Computed values

Task: estimate the r2SCAN result for Ti5NbFe4 [P4/mmm, tetragonal] (remark: metallic, and in good metals electrons carry most of the heat).
Answer: Pugh ratio (K/G) 2.02, longitudinal elastic wave velocity (v_l) 6.78 km/s, shear sound velocity 3.70 km/s, Debye sound velocity v_D 4.13 km/s, Debye temperature T_D 514 K and minimum lattice thermal conductivity 1.4 W/mK

Task: estimate the r2SCAN result for Sr2Pd4CuAs3 [P-4m2, tetragonal] (remark: metallic, and in good metals electrons carry most of the heat).
Answer: Pugh ratio (K/G) 3.33, longitudinal elastic wave velocity (v_l) 4.23 km/s, shear sound velocity 1.96 km/s, Debye sound velocity v_D 2.21 km/s, Debye temperature T_D 245 K and minimum lattice thermal conductivity 0.63 W/mK

Q: What does r2SCAN give for HfAu8 [I4/mmm] (remark: metallic, and in good metals electrons carry most of the heat)?
A: The Pugh ratio (K/G) is 6.78, the longitudinal elastic wave velocity (v_l) is 3.14 km/s, the shear sound velocity is 1.10 km/s, the Debye sound velocity v_D is 1.25 km/s, the Debye temperature T_D is 143 K and the minimum lattice thermal conductivity is 0.44 W/mK.

Q: What does r2SCAN give for SrV3O9 [C222_1, orthorhombic]?
A: The Pugh ratio (K/G) is 2.54, the longitudinal elastic wave velocity (v_l) is 3.88 km/s, the shear sound velocity is 1.97 km/s, the Debye sound velocity v_D is 2.21 km/s, the Debye temperature T_D is 256 K and the minimum lattice thermal conductivity is 0.66 W/mK.